LaGeBr in P-3m1 was studied in r2SCAN+rVV10, where its D_calc equals 5.52 g/cm³, its formation energy with respect to competing phases equals 59 meV per atom, its E_coh equals 4.73 eV per atom and its N(EF) equals 0.34 per eV per atom. Cs₃BO₃ in C2/m, monoclinic (nonmagnetic calculation) was studied in GGA-PBE, where its D_calc equals 4.27 g/cm³ and its E_coh equals 4.37 eV per atom.